HSE predicts that Li2S2 (space group I4/mcm) has an E$_f$ of -0.96 eV/atom.
r²SCAN gives Ba$_2$OSe (space group P4/nmm) an E$_f$ of -2.55 eV/atom.
r2SCANh gives HfAuGa (space group F-43m) an E$_f$ of -0.60 eV/atom.
r²SCAN predicts that CaNb3O6 (space group Immm) has an E$_f$ of -2.88 eV/atom.
GGA-PBE gives LiUIr$_2$ (space group Fm$\bar{3}$m) an E$_f$ of -0.36 eV/atom.
GGA-PBE predicts that AgF$_5$ (space group P2$_1$/c) has an E$_f$ of -0.62 eV/atom.
GGA-PBEsol gives Ni6Ge2P (space group P-62m) an E$_f$ of -0.47 eV/atom.
GGA-PBE predicts that B2O3 (space group Pna21) has an E$_f$ of -2.36 eV/atom. Experimentally, B2O3 (phase not stated) has a formation enthalpy of -1273 kJ/mol, or -2.639 eV/atom (298 K).
r2SCAN+U predicts that Magnéli phase tetravanadium heptoxide has an E$_f$ of -2.50 eV/atom. In experiments on it, the formation enthalpy is -2663.6 kJ/mol (298 K).
optB86b-vdW predicts that Lu$_2$Se$_3$ (lutetium(III) selenide) (space group R$\bar{3}$c) has an E$_f$ of -1.79 eV/atom.
r²SCAN predicts that Fe$_7$GaN$_2$ (space group Fm$\bar{3}$m) has an E$_f$ of -0.06 eV/atom.
HSE gives Li$_2$Ni$_2$TeO$_6$ (space group Cm) an E$_f$ of -1.55 eV/atom.